Simulation summary

crystal, space group, theory, result, experiment
Y₂MnIr₃ intermetallic, P6₃/mmc, r²SCAN, crystal density 12.59 g/cm³; signed distance to the hull of all other phases (positive above) 18 meV atom⁻¹; cohesive energy per atom 6.28 eV atom⁻¹; Fermi-level density of states 0.65 per eV per atom, -
Li2YS3, P-1, r²SCAN, crystal density 2.78 g/cm³; cohesive energy per atom 4.39 eV atom⁻¹, -
chalcopyrite CdSiAs2, I-42d, r²SCAN+rVV10, crystal density 5.09 g/cm³; signed distance to the hull of all other phases (positive above) -49 meV atom⁻¹; cohesive energy per atom 3.26 eV atom⁻¹, "density 5.12 g/cm³ (chalcopyrite, X-ray density, X-ray diffraction)"
W2Mn3Si, P63/mmc, r²SCAN, crystal density 12.23 g/cm³; signed distance to the hull of all other phases (positive above) 49 meV atom⁻¹; cohesive energy per atom 5.19 eV atom⁻¹; Fermi-level density of states 0.45 per eV per atom, -
BaNi₈As₄ (barium nickel arsenide), I4/m, r²SCAN, crystal density 7.83 g/cm³; signed distance to the hull of all other phases (positive above) 18 meV atom⁻¹; cohesive energy per atom 4.36 eV atom⁻¹; Fermi-level density of states 0.63 per eV per atom, -
VMnP, Pnma, r²SCAN, crystal density 6.34 g/cm³; signed distance to the hull of all other phases (positive above) -39 meV atom⁻¹; cohesive energy per atom 4.51 eV atom⁻¹; Fermi-level density of states 0.60 per eV per atom, -
N1 Nb2 O5 Y1, P2₁/c, r²SCAN, crystal density 5.55 g/cm³; signed distance to the hull of all other phases (positive above) 77 meV atom⁻¹; cohesive energy per atom 6.89 eV atom⁻¹, -
TiCoNi₂ intermetallic, Amm2, r²SCAN, crystal density 8.13 g/cm³; signed distance to the hull of all other phases (positive above) 33 meV atom⁻¹; cohesive energy per atom 5.02 eV atom⁻¹; Fermi-level density of states 0.40 per eV per atom, -
hexagonal NiTe, -, r²SCAN, crystal density 8.36 g/cm³; signed distance to the hull of all other phases (positive above) 46 meV atom⁻¹; cohesive energy per atom 3.61 eV atom⁻¹; Fermi-level density of states 0.62 per eV per atom, "density 8.37 g/cm³ (NiAs type, powder, X-ray density), cohesive energy 660 kJ/mol (heats of formation)"
Ba5SrO6, C2/m, r²SCAN, crystal density 5.85 g/cm³; signed distance to the hull of all other phases (positive above) 13 meV atom⁻¹; cohesive energy per atom 5.20 eV atom⁻¹, -
P3 Sc4 Te1, R3̄m, r²SCAN, crystal density 4.09 g/cm³; signed distance to the hull of all other phases (positive above) 17 meV atom⁻¹; cohesive energy per atom 5.22 eV atom⁻¹; Fermi-level density of states 0.18 per eV per atom, -
Ba₃Pd₇C₂ (barium palladium carbide), R3̄m, r²SCAN, crystal density 8.79 g/cm³; signed distance to the hull of all other phases (positive above) 289 meV atom⁻¹; cohesive energy per atom 4.38 eV atom⁻¹; Fermi-level density of states 0.16 per eV per atom, -